Calculated properties

When the (111) surface of Ni [Fm-3m] is calculated with r2SCAN, the surface energy per unit area is 2.13 J/m². In experiments on Ni (Fm-3m), the mean surface energy is 1.9 J/m² (at high temperature, weighted wire creep).
When strontium pyroantimonate (Sr2Sb2O7) [No. 2] is calculated with r2SCAN, the volume per atom is 16.1 Å³/atom.
We ran r2SCAN on SmMgPt(20-21) surface [No. 189] and found that its surface energy per unit area is 1.14 J/m².
We ran r2SCAN on Ba3Mg4Sn4 [No. 71] and found that its formation energy per atom is -0.62 eV atom⁻¹.